r2SCAN+rVV10 predicts that the reaction Sn(NMe2)4 → Sn(NMe2)3* + NMe2* (dissociative adsorption) on bare wurtzite ZnO(10-10) (1.34 nm² cell) (remark: charge probably enters the slab's conduction band, so it's sensitive to the k-mesh and method) has a length of the newly formed Sn-O bond in the product of 2.14 Å and a length of the newly formed N-Zn bond in the product of 1.91 Å.

r2SCAN meta-GGA gives a single Cl atom inserted into amorphous Al₆₀Ti₄₀ (2.42, 2.45, 2.45 and 2.50 Å from four nearby titanium atoms, at one cell's lowest-energy site) (remark: a most stable site has a host atom moved to another place, and a lower one may have been missed; a learned potential made the glass) a Cl net atomic charge (Bader partitioning) of -1.07 e, an approx. partial volume V_Cl of 16.2 Å^3, a Cl-induced change in total cell magnetization of -1.99 μB and a max. host atom displacement (Al moves most) of 3.69 Å.

rev-vdW-DF2 predicts that SiHCl3 adsorbed on Ni-terminated δ-Ni2Si(100) (axes b < a < c) precovered with 22.9 Ni per nm² (simulation cell of 1.05 nm² in the surface plane) (remark: an adsorbed state may be short-lived; it may split as it lands) has a total net Bader charge summed over the adsorbate atoms of 0.00 e, a work-function difference between the surface with and without the adsorbate of -0.53 eV and an ω_max of the adsorbate (harmonic) of 2179 cm-1.

RPBE//rev-vdW-DF2 gives the reaction TaCp2* → Ta(cyclo[CCHCHCHCH])(Cp)* + H* on N-terminated ε-TaN(10-11) (remark: this method puts whole depositions too far uphill; an adsorbate's ring lies on the surface, and has nearly left its metal) a reaction energy with each species adsorbed separately of -1.03 eV.

r2SCAN meta-GGA gives an O atom (bonded to 2 In and 2 Zn; 3.00 Å from the defect) at an O vacancy holding two H (charge 0; as two H on metals; the missing O was bonded to 2 In and 2 Zn; nearest metals Zn at 1.9 Å, In at 2.2 Å, In at 2.5 Å, Zn at 2.7 Å and Zn at 3.6 Å) in amorphous ternary oxide containing indium and zinc in a mole ratio of 1 to 5 (remark: not checked against measurements; a learned potential made the glass; with the core hole its sign may differ) an O 1s binding energy shift in the initial-state approximation, relative to the O mean in the pristine film of 0.63 eV and an initial-state O 1s core-level binding energy shift relative to the same atom in the defect-free structure of -0.03 eV.

HSE06 on r2SCAN geometries gives a Zn atom (bonded to 4 O; 2.82 Å from the defect) at interstitial H (charge +1; as a hydroxyl; nearest metals Ga at 2.5 Å, Zn at 2.5 Å, Zn at 2.8 Å, Ga at 3.0 Å and Zn at 3.3 Å) in amorphous ternary oxide containing gallium and zinc in a mole ratio of 1 to 2 (remark: such values missed their lab check; a learned potential made the glass; includes a lasting rearrangement of the glass) a ⁶⁷Zn quadrupole coupling constant (C_Q) of -12.7 MHz.

HSE06 on r2SCAN+rVV10 geometries predicts that polar Pca2₁ HfO₂ containing Ho on 12.5% of cation sites together with compensating O-site vacancies on 3.12% of O sites (0 GPa, one Hf₂₈Ho₄O₆₂ quasirandom supercell, lowest of the unconstrained ferroelectric switching paths found, 32 formula units) (remark: not checked against measurements; its saddle is one of uniform reversal) has a switching barrier Eb of 34.1 meV per formula unit.

HSE06 on r2SCAN geometries predicts that a Zn atom (bonded to 3 O and 1 H; to 4 O without the defect; 1.93 Å from the defect) at an O vacancy holding one H (charge -1; as H on metal; the missing O was bonded to 1 Ga and 2 Zn; nearest metals Ga at 1.8 Å, Zn at 1.9 Å, Zn at 2.5 Å, Ga at 2.9 Å and Zn at 3.4 Å) in amorphous In-Ga-Zn oxide (In:Ga:Zn = 1:3:6) (remark: such values missed their lab check; a learned potential made the glass; it may ionize in a larger cell; metals trap two of the electrons, and in HSE06 such forms are almost never as stable as charge +1) has a ⁶⁷Zn quadrupole coupling constant (C_Q) of 31.4 MHz.